Computed values

Task: estimate the r²SCAN + T-matrix and Boltzmann transport result for the point defect Mo(Si) in 4H-SiC (P63mc) (4H structure, k site of the Si sublattice, defect charge +2, phonon-carrier scattering excluded, isotropic average) (remark: this method missed its lab check on dopants that give free carriers; the defect's scattering is probably a little low; rough, as it's largely extrapolated to long waves).
Answer: lattice thermal conductivity at 300 K (1e21 defects/cm³) 62.2 W/(m K)

Task: estimate the PBEsol (partly with r²SCAN force constants) + T-matrix and Boltzmann transport result for the point defect Be(In) in ZnInGaO4 (R3m) (ordered model, q = -1, Be relaxed off-site, without phonon–carrier scattering, n_def = 1×10²⁰ cm⁻³, isotropic average) (remark: the same calculation in r2SCAN missed its lab check on dopants that give free carriers; the defect's scattering is probably a little low; the real, disordered material conducts heat much less well).
Answer: lattice thermal conductivity at 300 K (with only the defect's force-constant change) 18.3 W/(m K)

Task: estimate the PBEsol (partly with r²SCAN force constants) + T-matrix and Boltzmann transport result for In on Al's site in AlSb (F-43m) (neutral, 1e20 defects/cm³) (remark: the same calculation in r2SCAN missed its lab check).
Answer: lattice thermal conductivity at 300 K (with only the defect's mass change) 26.7 W/(m K) and lattice thermal conductivity at 300 K (with only the defect's force-constant change) 36.9 W/(m K)

Task: estimate the PBEsol (partly with r²SCAN force constants) + T-matrix and Boltzmann transport result for the point defect B(i) in diamond-cubic Ge (charge state +1, free-carrier scattering neglected, defect concentration 1 × 10²⁰ cm⁻³) (remark: the same calculation in r2SCAN missed its lab check on dopants that give free carriers; from a small supercell, whose images affect the defect strongly; the host's gap nearly or wholly closes in this functional; the force constants are rough).
Answer: lattice thermal conductivity at 300 K (with only the defect's force-constant change, as if it had no mass) 35.4 W/(m K)

Q: What does r²SCAN + T-matrix and Boltzmann transport give for a vanadium-for-In substitution in bixbyite In2O3 (Ia-3) (In position of site symmetry C2, defect charge +2, defect density 1E20/cm³, electron-phonon scattering not included) (remark: this method missed its lab check on dopants that give free carriers)?
A: The lattice thermal conductivity at 300 K (with only the defect's mass change) is 13.1 W/(m K).

Q: What does r²SCAN + T-matrix and Boltzmann transport give for the point defect N(C) in cubic diamond (C) (charge-neutral, 1 unpaired spin) (remark: this method missed its lab check; leaves out scattering by the defect's spin or reorientation)?
A: The lattice thermal conductivity at 300 K (1e17 defects/cm³) is 2340 W/(m K), the lattice thermal conductivity at 300 K (1e18 defects/cm³) is 2290 W/(m K), the lattice thermal conductivity at 300 K (1e19 defects/cm³) is 1970 W/(m K), the lattice thermal conductivity at 300 K (1e20 defects/cm³) is 1110 W/(m K) and the lattice thermal conductivity at 300 K (1e21 defects/cm³) is 466 W/(m K).

Task: estimate the r²SCAN + T-matrix and Boltzmann transport result for the point defect Nb(Ga) in wurtzite GaN (P63mc) (charge state +2, free-carrier scattering neglected, defect concentration 1 × 10²⁰ cm⁻³) (remark: this method missed its lab check on dopants that give free carriers; the defect's scattering is probably a little low).
Answer: lattice thermal conductivity at 300 K (perpendicular to c) 160 W/(m K) and lattice thermal conductivity at 300 K (along c) 145 W/(m K)

Task: estimate the PBEsol (partly with r²SCAN force constants) + T-matrix and Boltzmann transport result for the point defect Fe(i) in cubic BAs (defect conc. 1E20/cm³, zero charge, 2 unpaired e⁻) (remark: the same calculation in r2SCAN missed its lab check; leaves out scattering by the defect's spin or reorientation; from a small supercell, whose images affect the defect strongly).
Answer: lattice thermal conductivity at 300 K (with only the defect's force-constant change, as if it had no mass) 180 W/(m K)

Q: What does r²SCAN + T-matrix and Boltzmann transport give for the point defect Ge(Si) in diamond cubic Si (Fd-3m) (charge state q = 0) (remark: this method missed its lab check)?
A: The lattice thermal conductivity at 300 K (1e17 defects/cm³) is 165 W/(m K), the lattice thermal conductivity at 300 K (1e18 defects/cm³) is 163 W/(m K), the lattice thermal conductivity at 300 K (1e19 defects/cm³) is 149 W/(m K), the lattice thermal conductivity at 300 K (1e20 defects/cm³) is 102 W/(m K) and the lattice thermal conductivity at 300 K (1e21 defects/cm³) is 44.0 W/(m K).

Task: estimate the HSE06 (partly with r²SCAN force constants) + T-matrix and Boltzmann transport result for B on Ga's site in zinc-blende GaAs (F-43m) (neutral) (remark: the same calculation in r2SCAN missed its lab check).
Answer: lattice thermal conductivity at 300 K (1e17 defects/cm³) 46.2 W/(m K), lattice thermal conductivity at 300 K (1e18 defects/cm³) 45.9 W/(m K), lattice thermal conductivity at 300 K (1e19 defects/cm³) 43.8 W/(m K), lattice thermal conductivity at 300 K (1e20 defects/cm³) 33.0 W/(m K) and lattice thermal conductivity at 300 K (1e21 defects/cm³) 15.9 W/(m K)

Q: What does HSE06 (partly with r²SCAN force constants) + T-matrix and Boltzmann transport give for the point defect Si(N) in wurtzite AlN (q = -1, without phonon-carrier scattering, orientational average) (remark: the same calculation in r2SCAN missed its lab check on dopants that give free carriers; the defect's scattering is probably a little low; the change in the bonds probably reaches beyond the atoms calculated)?
A: The lattice thermal conductivity at 300 K (1e17 defects/cm³) is 339 W/(m K), the lattice thermal conductivity at 300 K (1e18 defects/cm³) is 330 W/(m K), the lattice thermal conductivity at 300 K (1e19 defects/cm³) is 272 W/(m K), the lattice thermal conductivity at 300 K (1e20 defects/cm³) is 143 W/(m K) and the lattice thermal conductivity at 300 K (1e21 defects/cm³) is 49.8 W/(m K).

Task: estimate the HSE06 (partly with r²SCAN force constants) + T-matrix and Boltzmann transport result for the point defect Ga(B) in zinc blende BP (F-43m) (charge state q = 0) (remark: the same calculation in r2SCAN missed its lab check).
Answer: lattice thermal conductivity at 300 K (1e17 defects/cm³) 530 W/(m K), lattice thermal conductivity at 300 K (1e18 defects/cm³) 493 W/(m K), lattice thermal conductivity at 300 K (1e19 defects/cm³) 368 W/(m K), lattice thermal conductivity at 300 K (1e20 defects/cm³) 180 W/(m K) and lattice thermal conductivity at 300 K (1e21 defects/cm³) 61.6 W/(m K)

Task: estimate the PBEsol (partly with r²SCAN force constants) + T-matrix and Boltzmann transport result for the point defect Be(Hf) in m-HfO2 (charge -2, Be relaxed off the site, like an interstitial beside a vacancy, no free-carrier scattering, 1e20 defects/cm³, axes a < b < c) (remark: the same calculation in r2SCAN missed its lab check on dopants that give free carriers; the defect's scattering is probably a little low; the host's anharmonic force constants fit less well than usual).
Answer: lattice thermal conductivity at 300 K (along a) 9.76 W/(m K), lattice thermal conductivity at 300 K (along b) 11.0 W/(m K) and lattice thermal conductivity at 300 K (perpendicular to a and b) 8.60 W/(m K)

Q: What does r²SCAN + T-matrix and Boltzmann transport give for V_As in zinc blende AlAs (F-43m) (charge state +3, free-carrier scattering neglected, defect concentration 1 × 10²⁰ cm⁻³) (remark: this method missed its lab check on dopants that give free carriers; the defect's scattering is probably a little low; a lower structure may have been missed; this charge state may not be the stable one)?
A: The lattice thermal conductivity at 300 K (free paths limited by boundaries to 20 nm) is 5.20 W/(m K), the lattice thermal conductivity at 300 K (free paths limited by boundaries to 100 nm) is 8.85 W/(m K) and the lattice thermal conductivity at 300 K (free paths limited by boundaries to 1000 nm) is 13.8 W/(m K).

Q: What does HSE06 (partly with r²SCAN force constants) + T-matrix and Boltzmann transport give for the point defect C(Ge) in zinc blende Ge0.5Si0.5 (ordered cell, neutral defect) (remark: the same calculation in r2SCAN missed its lab check; the real, disordered material conducts heat much less well)?
A: The lattice thermal conductivity at 300 K (1e17 defects/cm³) is 133 W/(m K), the lattice thermal conductivity at 300 K (1e18 defects/cm³) is 131 W/(m K), the lattice thermal conductivity at 300 K (1e19 defects/cm³) is 120 W/(m K), the lattice thermal conductivity at 300 K (1e20 defects/cm³) is 76.6 W/(m K) and the lattice thermal conductivity at 300 K (1e21 defects/cm³) is 30.1 W/(m K).

Q: What does PBEsol (partly with r²SCAN force constants) + T-matrix and Boltzmann transport give for the point defect C(Zn) in wurtzite ZnO (P63mc) (charge state +2, off-center C, phonon-carrier scattering neglected, directionally averaged) (remark: the same calculation in r2SCAN missed its lab check on dopants that give free carriers; the defect's scattering is probably a little low; rough, as an atom is too loosely held to be harmonic)?
A: The lattice thermal conductivity at 300 K (1e17 defects/cm³) is 46.0 W/(m K), the lattice thermal conductivity at 300 K (1e18 defects/cm³) is 43.4 W/(m K), the lattice thermal conductivity at 300 K (1e19 defects/cm³) is 32.8 W/(m K), the lattice thermal conductivity at 300 K (1e20 defects/cm³) is 15.3 W/(m K) and the lattice thermal conductivity at 300 K (1e21 defects/cm³) is 4.52 W/(m K).